| Compound | Case | Functional | Remark | ⁷⁵As isotropic hyperfine coupling constant a_iso [MHz] | ⁷⁵As dipolar hyperfine coupling A_dip (A∥ = A_iso + 2A_dip) [MHz] |
|---|---|---|---|---|---|
| cubic gallium arsenide | N_As-Hᵢ, charge 0, spin 1/2, about C3v symmetry, nucleus: As with 4 Ga at 2.43 to 2.45 Å, 2.43 Å from the atom with the most spin, mean of 3 alike | DD-PBE0 on HSE06 geometries | the isotropic part lacks core polarization | 60.2 | 14.1 |